First-principles data

compound; symmetry; theory; result
cubic Cd3Zr; Pm-3m; r2SCAN meta-GGA; lowest zone-centre optic mode frequency (negative when imaginary) 96.52 1/cm
orthorhombic MoW3GeSi7; Imm2; PBE+rVV10L; DOS within ~0.4 eV of E_F 0.137 states/eV per atom